Computed values

When W3MoGeSi7 in Pm (-3% biaxial strain in the (010) plane, other dimensions held) is calculated with PBEsol, the calculated band gap is 0.00 eV.
When ordered Hf0.5Zr0.5S2 in P-3m1, No. 164 (biaxially strained by -0.8% in the (0001) plane) is calculated with GW (G0W0@PBE), the calculated band gap is 1.48 eV.
We ran HSE06@PBE on AsNbO4 in P-1 and found that its calculated band gap is 3.83 eV.
We ran PBEsol on NbTi5C2N2 in C2 and found that its calculated band gap is 0.00 eV.
We ran LDA on Mo3VS8 in P-6m2, No. 187 and found that its calculated band gap is 0.00 eV.
We ran GW (G0W0@PBEsol) on SnGeO4 in Cmmm and found that its calculated band gap is 2.13 eV.
We ran PBE on CoCu in C2/m (R-3m order) and found that its calculated band gap is 0.00 eV.
We ran HSE06 on Ga2Al3BN6 in P3m1, No. 156 and found that its calculated band gap is 4.02 eV.